At the r2SCAN+rVV10 level, RbCmSe2 (R-3m, No. 166) shows a hole effective mass m_h* in the (001) plane of 0.55 m₀ and a m*_h,∥c of 5.3 m₀.

According to r2SCAN, LaTiO2N (Imma, No. 74) has a m_h* along b of 0.49 m₀, a m*_h,∥c of 2.9 m₀ and a m*_h,a of 3.2 m₀.

According to r2SCAN, BaZnO2 (P3121) has a hole effective mass m_h* in the (001) plane of 3.8 m₀ and a m*_h,∥c of 4.4 m₀.

At the r2SCAN+U level, CaCrTi(PO4)3 (R3c, No. 161) shows a hole effective mass m_h* in the (001) plane of 48 m₀.

According to r2SCAN+rVV10, Rb2Na2SeS (P4mm) has a hole effective mass m_h* in the (001) plane of 1.5 m₀ and a m*_h,∥c of 9.6 m₀.

At the r2SCAN level, LiCuSe (Pnma, No. 62) shows a m_h* along b of 0.27 m₀, a m*_h,∥c of 3.4 m₀ and a m*_h,a of 4.3 m₀.

According to r2SCAN+rVV10, SrGa2Br4 (C2/m) has an effective hole mass 23° away from the [10−1] direction of 1.5 m₀, a m_h* along b of 1.7 m₀ and an effective hole mass 27° away from the [101] direction of 3.2 m₀.

At the r2SCAN+U+rVV10 level, TlMgVBr6 (C2) shows a m_h at 5° to the (001) plane normal of 1.4 m₀, an effective mass of holes at 5° to the a-axis of 2.2 m₀ and a m_h* along b of 6.0 m₀.

According to r2SCAN, Tl2ReF7 (C2/c, No. 15) has a hole eff. mass (7° from c) of 13 m₀ and a hole effective mass at 7° from the a* axis of 31 m₀.

At the r2SCAN+U+rVV10 level, Fe3(SO4)2(OH)5·2H2O (P1) shows an effective hole mass 21° away from the [10−1] direction of 3.2 m₀, a hole effective mass at 20° from the normal to the ac plane of 8.4 m₀ and an effective hole mass 9° away from the [101] direction of 20 m₀.

According to r2SCAN, Nb2Ir2GaSb (I-42d, No. 122) has a hole effective mass m_h* in the (001) plane of 0.38 m₀ and a m*_h,∥c of 1.1 m₀.

According to r2SCAN, NpHS (P-6m2) has a hole effective mass m_h* in the (001) plane of 5.2 m₀ and a m*_h,∥c of 0.37 m₀.

At the r2SCAN+U+rVV10 level, KBaCrCl6 (P-31c, No. 163) shows a hole effective mass m_h* in the (001) plane of 20 m₀ and a m*_h,∥c of 8.3 m₀.

At the r2SCAN+U level, Rb3NiO3 (Cmcm) shows a m*_h,∥c of 11 m₀.

According to r2SCAN+rVV10, C10H18O10Sr (P-1) has a m*_h,a of 2.7 m₀.

According to r2SCAN, Cs3Ba4(CO3)3F5 (P6_3mc, No. 186) has a m*_h,∥c of 39 m₀.